Q: What does HSE give for YAl7N8 in P3m1?
A: The computed band gap with spin-orbit coupling is 4.54 eV.

Task: estimate the HSE result for Cs8TlPb6BiO12 in P1.
Answer: computed band gap with spin-orbit coupling 1.79 eV, density 6.19 g/cm³ and energy above competing phases 4 meV/atom